With PBEsol, we obtain for the (0 1 0) face of HfSnO4 (hafnium tin oxide) (Cmmm, #65) (t_film = 10.2 Å) a calculated Eg (direct) of 1.432 eV.

With PBE, we obtain for the (11-20) surface of InGaNAs (P3m1) (7.6 Å film) a calculated Eg (direct) of 0.546 eV.